Simulation summary

S5Sm2U in Pnma / DFT-r2SCAN / average vibrational frequency of the samarium atoms 102 1/cm / average vibrational frequency of the uranium atoms 99 1/cm / average vibrational frequency of the sulfur atoms 229 1/cm